| formula | system | theory | remark | base-10 logarithm of the zero-point-corrected forward rate in s⁻¹ at 125 °C | base-10 logarithm of the zero-point-corrected forward rate in s⁻¹ at 400 °C |
|---|---|---|---|---|---|
| regular network La-O bond near the interface of a-SiO$_{2}$ with an a-La$_{2}$O$_{3}$ overlayer | 0.1 Å into the amorphous SiO2 from interface 1, total charge 0, reaction: La-O + H2O → La-OH + H-O | RPBE + transition-state theory with a kT/h prefactor | one path at one site in one model; the bonds that change differ from those named; an end point may not be fully relaxed; not checked against measurements | -19.2 | -5.8 |
| Ge DB (Ge_2Si back-bonded) near SiO$_{2}$/relaxed Si$_{0.25}$Ge$_{0.75}$(001) | 0.5 Å into the Si0.25Ge0.75 from interface 2, total charge 0, reaction: Ge• + H2O → Ge-OH + H | HSE06 + transition-state theory with a kT/h prefactor | one path at one site in one model; the released atom ends up bonded, not free; an end point may not be fully relaxed; more than one step, with one saddle converged; not checked against measurements | -8.8 | 0.3 |